Calculated properties

| compound | system | method | remark | minimum segregation energy over all sites, relative to a substitutional site in bulk NiAl (negative if bound) [eV] |
|---|---|---|---|---|
| Mg_Al at the Σ3 (112)[1-10] STGB in CsCl-type NiAl | 1 solute atom per 0.80 nm² | r2SCAN | not checked against measurements | -0.11 |